Computed values

compound, space group, method, result
RuNi₂Ga₃, P4/mmm, HSE06, energy of formation -0.47 eV per atom
Rb4H3I, Pm-3m, PBEsol, mean electron mass 0.52 electron masses